Simulation summary

Cu2Ni2Co [No. 166] by r2SCAN meta-GGA -> density of electronic states g(E) within roughly 0.2 eV on either side of the Fermi level 0.796 states/eV per atom, spin polarization ratio near the Fermi energy -64.12 %, maximum local spin moment 1.935 μB
OsTiSr2S6 [No. 87] by LAK -> density of electronic states g(E) within roughly 0.2 eV on either side of the Fermi level 0.556 states/eV per atom
Mg2Cd2S3Te [No. 47], under an applied pressure of 4 GPa by DFT (PBEsol) -> density of electronic states g(E) within roughly 0.2 eV on either side of the Fermi level 0.080 states/eV per atom
Cd [No. 225] by DFT (PBE) -> density of electronic states g(E) within roughly 0.2 eV on either side of the Fermi level 0.393 states/eV per atom